Formula, Symmetry, System, Method, Remark, Result
"hydrogenated amorphous silicon, with 10% H (modelled as H12Si108)", -, "reaction Si-H + H2O → Si-OH + H2 of one molecule with one Si-H bond, at one 1.49 Å bond picked as typical, with the attacked Si bonded to H at 1.49, H at 1.49, Si at 2.34 and Si at 2.36 Å, and the leaving H to 1 Si", r2SCAN+rVV10, this method missed its lab check on reaction energies; a learned potential made the glass; some cells of the glass have a lower form, "reaction energy (from the free gas and the empty glass, with the by-product removed to the gas, negative if favourable) -0.61 eV"
bare (110) face of molybdenum, -, "reaction [C5H7O2]* + Ru(tmm)(CO)3 → [C5H7O2]Ru(tmm)(CO)2* + CO (Ru(tmm)(CO)3 = tricarbonyl(trimethylenemethane)ruthenium) at a full inhibitor layer of acetylacetone (enol) (bound by Hacac → C5H7O2* + ½ H2; 3.3 per nm²), less one molecule per cell,, in-plane cell area 1.54 nm², pressure of the gas 10 Pa", transition-state theory on r2SCAN+rVV10, "not checked against measurements; from a constrained structure, not a true saddle; the constraint may raise the top; with estimated vibrations", "log10 of the net rate per site in s⁻¹, ignoring competing reactions (150 °C) -7.1; log10 of the net rate per site in s⁻¹, ignoring competing reactions (250 °C) -6.3; log10 of the net rate per site in s⁻¹, ignoring competing reactions (350 °C) -5.7"
"detachment of CH3C(O)CC(CH3)O from the Ir adatom of Ir(CH3C(O)CC(CH3)O)* on Ir(111), with CH3C(O)CC(CH3)O remaining on the surface", -, -, RPBE//rev-vdW-DF2, -, activation barrier from the adsorbed reactant 0.78 eV
amorphous Ga-Zn oxide (Ga:Zn = 1:1), -, "Zn atom (bonded to 4 O; 2.42 Å from the defect) at an O vacancy holding one H (charge -1; as H on metal; the missing O was bonded to 1 Ga and 3 Zn; nearest metals Ga at 1.5 Å, Zn at 1.7 Å, Zn at 1.8 Å, Zn at 2.0 Å and Ga at 3.3 Å)", HSE06 on r2SCAN geometries, "such values missed their lab check; a learned potential made the glass; metals trap two of the electrons, and in HSE06 such forms are almost never as stable as charge +1", quadrupole coupling C_Q of ⁶⁷Zn 20.8 MHz
Au_3 cluster on the clean Ti-terminated TiN(111) surface, -, without surface reaction, PBEsol, the same calculation in r2SCAN+rVV10 missed its lab check; the program warned about an electronic state; the slab's magnetism may be an artefact, energy of the heaped or upright form less the flat-lying form 1.88 eV
isolated neutral Rh–Os atom pair, -, "lowest electronic state found, relative to the separated-atom limit", scalar-relativistic CCSD(T), not checked against measurements, interaction energy (0.4 Å apart) 7722.4 eV
gaseous CHBr2⁺, -, "singlet, cation of: dibromomethyl radical", ωB97X-D3(BJ), -, harmonic wavenumber (mode 1 of 6 in ascending order) 221 cm-1; harmonic wavenumber (mode 2 of 6 in ascending order) 704 cm-1; harmonic wavenumber (mode 3 of 6 in ascending order) 850 cm-1; harmonic wavenumber (mode 4 of 6 in ascending order) 950 cm-1; harmonic wavenumber (mode 5 of 6 in ascending order) 1287 cm-1; harmonic wavenumber (mode 6 of 6 in ascending order) 3192 cm-1
amorphous SiO2 with 4.1 OH per nm², -, "reaction Ru(tmm)(CO)3 → Ru(tmm)(CO)2* + CO (Ru(tmm)(CO)3 = tricarbonyl(trimethylenemethane)ruthenium) at a full inhibitor layer of (dimethylamino)trimethylsilane (bound by SiMe3(NMe2) + H* → SiC3H9* + C2H7N; 2.8 per nm²), 1.45 nm² cell, gas at 10 Pa", transition-state theory on r2SCAN+rVV10, "not checked against measurements; from a constrained structure, not a true saddle; one patch of a glass that a learned potential made; the slab has a lower form; with estimated vibrations", Arrhenius activation energy of the reaction from the adsorbed state (250 °C) 3.30 eV; log10 of the prefactor of the reaction from the adsorbed state in s⁻¹ (250 °C) 11.9; log10 of the rate constant of the reaction from the adsorbed state in s⁻¹ (250 °C) -19.8; log10 of the reaction probability per collision (250 °C) -33.4
amorphous oxide with a metal composition of In:Ga:Zn = 3:1:1, -, "O atom (neighbours Ga at 1.85 Å (which has 4 O), Ga at 2.02 Å (5 O), In at 2.04 Å (4 O); 2.77 Å from the defect) at interstitial H (charge -1; as H on metal; nearest metals In at 1.8 Å, In at 2.2 Å, Ga at 2.6 Å, In at 2.8 Å and In at 3.4 Å)", r2SCAN ΔSCF, "not checked against measurements; a learned potential made the glass; usually not the lowest form at this charge; includes a lasting rearrangement of the glass; without the cell's charged background, about 0.2 eV higher per unit of positive charge", core-level O 1s binding-energy shift (relative to its element's mean in the defect-free film) -0.14 eV
reaction Co(Me-amd)2(g) + 2 SiH3N(CH3)2(g) → CoSi2(s) + HMe-amd(g) + CH3NCNCH3(g) + 2 HN(CH3)2(g) + 1/2 C2H4(g) + 2 H2(g), -, "HMe-amd: N,N'-dimethylacetamidine, Me-amd: N,N'-dimethylacetamidinate", rev-vdW-DF2, "this method missed its lab check, putting depositions too far uphill", electronic reaction energy -0.85 eV; reaction free energy with each gas at 1 bar (200 °C) -2.89 eV; reaction free energy with each gas at 1 bar (300 °C) -3.31 eV; reaction free energy with each gas at 1 bar (400 °C) -3.72 eV
wurtzite GaN, -, "Pb_Ga, total spin moment of 1 μB in the 0 charge state and 0 μB in the -1 charge state", DD-r2SCAN, -, transition level above valence band (0/-1) 3.34 eV; transition level below conduction band (0/-1) 0.35 eV
bare Cu2O(111), -, "ordered monolayer of the sulfonic acid C12H26O3S (R-SO3H → RSO3* + H*, R = dodecyl, H* on a surface anion), 3.23 molecules per nm², 1 per cell", rev-vdW-DF2, this kind of calculation missed its lab check; a non-stoichiometric surface may be more stable; includes a rearrangement of the surface, "monolayer thickness (from the uncoated surface's top atom to the molecules', not counting H) 11.9 Å"
gaseous Ta(NEt2)2, -, name: bis(diethylamido)tantalum, r2SCAN-D4//ωB97X-D3(BJ), not checked against measurements, vertical ionization energy 5.37 eV
the aqueous oxidation of the Si-Si bond of Si(SiH3)(OH)2-SiH3 (a cluster model of silicon) by H2O2, -, "3 further explicit waters, etchant at 1 mol/L, multistep oxidation", ωB97M-V/C-PCM//B3LYP-D4, this method missed its lab check, "Gibbs energy of the reactant complex relative to the separated reactants (25 °C) 20.1 kJ/mol; Gibbs energy of the first intermediate relative to the separated reactants (adduct, 25 °C) 79.5 kJ/mol; Gibbs energy of the second transition state relative to the separated reactants (H transfer, 25 °C) 88.0 kJ/mol; Gibbs energy of the second intermediate relative to the separated reactants (adduct, 25 °C) 44.9 kJ/mol; Gibbs energy of the third transition state relative to the separated reactants (Si-O forms, Si-Si breaks, O-O breaks and 3 H transfers, 25 °C) 87.1 kJ/mol; Gibbs energy of the product complex relative to the separated reactants (25 °C) -538.0 kJ/mol"
gas-phase dissociative electron attachment e⁻ + Ti(NMe2)(OH)2 → Ti(OH)2 + NMe2⁻, -, -, r2SCAN-D4//ωB97X-D3(BJ), not checked against measurements, thermochemical threshold energy at 0 K 3.10 eV
the aqueous cleavage of the Si-H bond of Si(SiH3)(PH2)(OH)-H (a cluster model of silicon with phosphorus) by water, -, "3 further explicit waters, in pure water, associative path", ωB97M-V/SMD//B3LYP-D4, this method missed its lab check, electronic energy of the reactant complex relative to the separated reactants -29.4 kJ/mol; electronic energy of the first transition state relative to the separated reactants (Si-O forms and 2 H transfers) 37.6 kJ/mol; electronic energy of the intermediate relative to the separated reactants (adduct) 31.3 kJ/mol; electronic energy of the second transition state relative to the separated reactants (Si-H breaks and H transfer) 60.9 kJ/mol; electronic energy of the product complex relative to the separated reactants -87.5 kJ/mol
the aqueous cleavage of the Ge-F bond of Ge(OH)3-F by acid hydrolysis with H3O⁺, -, "3 further explicit waters, etchant at 1 mol/L, associative path", PBE0-D3(BJ)/SMD//B3LYP-D4, "this method missed its lab check; probably too high, as the hydronium must stay beside the bond", "Gibbs energy of the reactant complex relative to the separated reactants (25 °C) 25.0 kJ/mol; Gibbs energy of the first transition state relative to the separated reactants (Ge-O forms, 25 °C) 38.1 kJ/mol; Gibbs energy of the intermediate relative to the separated reactants (adduct, 25 °C) 33.1 kJ/mol; Gibbs energy of the second transition state relative to the separated reactants (Ge-F breaks and 2 H transfers, 25 °C) 66.6 kJ/mol; Gibbs energy of the product complex relative to the separated reactants (25 °C) 32.9 kJ/mol"
aqueous cleavage of the Si-N bond of SiCl(OH)2-NHSiH3 (a cluster model of nitride with leftover Cl) by F⁻, -, "extra explicit waters: 3, etchant: 1 M, mechanism: associative", r2SCAN-D4/SMD//B3LYP-D4, this method missed its lab check, "Gibbs energy of the reactant complex relative to the separated reactants (25 °C) 1.0 kJ/mol; Gibbs energy of the first transition state relative to the separated reactants (Si-F forms, 25 °C) 21.3 kJ/mol; Gibbs energy of the intermediate relative to the separated reactants (adduct, 25 °C) -14.6 kJ/mol; Gibbs energy of the second transition state relative to the separated reactants (Si-N breaks and 2 H transfers, 25 °C) 60.3 kJ/mol; Gibbs energy of the product complex relative to the separated reactants (25 °C) -34.2 kJ/mol"
gaseous Hf(OMe)4(CO)⁺, -, "doublet, cation of: carbonyltetramethoxohafnium", ωB97X-D3(BJ), -, highest Hirshfeld spin population on one methoxo ligand 0.95; Hirshfeld spin population on the carbonyl ligand 0.00
W-substituted anatase TiO2 with 2 of the Ti atoms replaced and 1 removed in every 8 formula units, -, "most stable configuration found, fully relaxed cell, P2 symmetry, ideal anatase axes with a ≤ b", r2SCAN+rVV10, not checked against measurements; includes local shifts around the defects, mean polar displacement of Ti along a 0.029 Å; mean polar displacement of Ti along b 0.029 Å; mean polar displacement of Ti along c 0.000 Å
"antipolar orthorhombic (Pbca) ZrO2 with Ge on 12.5% of the cation sites, with the dopants clustered on neighbouring sites", -, "σ = 0, Zr28Ge4O64 supercell", r2SCAN+rVV10, -, effective coordination number of Ge 5.4; mean bond length of Ge 1.912 Å; effective coordination number of Zr 6.7; mean bond length of Zr 2.142 Å; effective coordination number of O 3.2; mean bond length of O 2.101 Å
gas-phase reaction AlMe2(SiMe3) → AlMe2 + SiMe3, -, -, a collision-limit estimate on PBE0-D3(BJ), not checked against measurements, log10 of an upper bound on the high-pressure rate constant in s⁻¹ (200 °C) -12.4; log10 of an upper bound on the high-pressure rate constant in s⁻¹ (300 °C) -7.2; log10 of an upper bound on the high-pressure rate constant in s⁻¹ (400 °C) -3.5
amorphous oxide with a metal composition of In:Ga:Zn = 2:1:1, -, "O atom (bonded to 2 In and 2 Ga; 3.16 Å from the defect) at an O vacancy (charge +2; the missing O was bonded to 2 In, 1 Ga and 1 Zn; nearest metals In at 2.1 Å, Zn at 2.4 Å, Ga at 2.4 Å, In at 2.7 Å and In at 3.5 Å)", r2SCAN, "not checked against measurements; a learned potential made the glass; the structure isn't a minimum in HSE06; without the cell's charged background, about 0.2 eV higher per unit of positive charge; with the core hole its sign may differ", initial-state O 1s binding-energy shift (relative to its element's mean in the defect-free film) 0.53 eV; initial-state O 1s binding-energy shift (relative to the same atom without the defect) 0.23 eV
β-Si3N4(0001) with 6.0 NH2 and 6.0 NH per nm², -, "reaction N-H* + SiH4 → N-SiH3* + H2 (first ligand exchange), 1.50 nm² cell", transition-state theory on RPBE//r2SCAN+rVV10, r2SCAN+rVV10 missed its lab check on barriers, "log10 of the rate of crossing the barrier in s⁻¹ (from the gas at 1 Torr, per free site, 100 °C) -21.4; log10 of the rate of crossing the barrier in s⁻¹ (from the gas at 1 Torr, per free site, 200 °C) -16.4; log10 of the rate of crossing the barrier in s⁻¹ (from the gas at 1 Torr, per free site, 300 °C) -13.1; log10 of the rate of crossing the barrier in s⁻¹ (from the gas at 1 Torr, per free site, 400 °C) -10.8"
amorphous In-Ga mixed oxide with a molar In-to-Ga ratio of 3:1, -, "In atom (neighbours O at 2.13, 2.16, 2.17, 2.19 and 2.34 Å; H at 1.89 Å; nearest metal Ga at 3.24 Å; 1.89 Å from the defect) at interstitial H (charge -1; as H on metal; nearest metals In at 1.9 Å, In at 2.0 Å, Ga at 2.8 Å, Ga at 3.2 Å and In at 3.4 Å)", r2SCAN, "not checked against measurements; a learned potential made the glass; usually not the lowest form at this charge; without the cell's charged background, about 0.2 eV higher per unit of positive charge; with the core hole its sign may differ", initial-state In 1s binding-energy shift (relative to its element's mean in the defect-free film) -0.35 eV; initial-state In 1s binding-energy shift (relative to the same atom without the defect) -0.47 eV
monoclinic (P21/c) Hf0.5Zr0.5O2 with Si on 6.25% of the cation sites, -, "clamped to the polar phase's (111) plane at -1% biaxial strain, in its own lowest orientation, one quasi-random Hf15Zr15Si2O64 cell", PBEsol, not checked against measurements; the monoclinic phase is strongly distorted, "mean static permittivity (at fixed strain) 23.7; static permittivity normal to the film (at fixed strain, with its long axis at about 55° to the film's normal, its twofold axis at about 55° to the film's normal and the normal within its acute angle) 21.4; mean optical permittivity 5.04; lowest principal static permittivity (at fixed strain) 16.9; middle principal static permittivity (at fixed strain) 23.3; highest principal static permittivity (at fixed strain) 31.0"
orthorhombic Re2Sc5C7, No. 65, "r²SCAN geometry, c < a < b setting", HSE06 + Boltzmann transport with a constant mean free path, the same calculation in r2SCAN missed its lab check; a component's sign depends on the scattering that is assumed; so anisotropic that a polycrystal's value can lie far from the mean, ordinary weak-field Hall coefficient at 295 K (negative if electron-like) (field along a) 6.53 ×10⁻¹⁰ m³/C; ordinary weak-field Hall coefficient at 295 K (negative if electron-like) (field along b) -2.59 ×10⁻¹⁰ m³/C; ordinary weak-field Hall coefficient at 295 K (negative if electron-like) (field along c) 13.8 ×10⁻¹⁰ m³/C; ordinary weak-field Hall coefficient at 295 K (negative if electron-like) (averaged over directions) 5.91 ×10⁻¹⁰ m³/C
an extra Cu atom in amorphous SiOCN with 11% H, -, "charge +2, Fermi level at mid-gap, mean over cells' lowest sites", HSE06 on r2SCAN geometries, not checked against measurements; the glass is a bond-switching model, solution energy (against a free Cu atom) 1.19 eV
gaseous Ga(C5Me5)Me2⁻, -, "doublet, rearranged, anion of: dimethyl(pentamethylcyclopentadienyl)gallium", ωB97X-D3(BJ), -, zero-point energy 7.952 eV
CH3N(C)CH2C* → CH3N(C)CHC* + H* on Ni(111), -, -, rev-vdW-DF2, this method missed its lab check, activation barrier from the adsorbed reactant 0.94 eV
otherwise hydrogen-covered silicon (001)-(2×1) surface, -, "reaction NH3(g) → NH2* + H* (dissociative adsorption; NH2 goes to the Si atom and H to the Ge atom) at the two atoms of one dimer (bare Si and bare Ge), surface supercell of 2.36 nm²", HSE06-D3(BJ)//r2SCAN+rVV10, not checked against measurements, adsorption energy before reaction (negative if bound) -1.46 eV; reaction energy (from the separated reactants to the product) -2.01 eV
"fluorine-terminated MgO(111) slab with 13.1 bridging F per nm², modified by substituting 2 F for each of 6.6 O atoms per nm²", -, "removal of one surface atom as MgF2(g), cell area 0.92 nm²", rev-vdW-DF2//r2SCAN+rVV10, "not checked against measurements; a rebuilt layer, which a real surface needn't reach; an upper bound", "removal energy (at the easiest site found, with any ligands taken from the surface) 4.27 eV"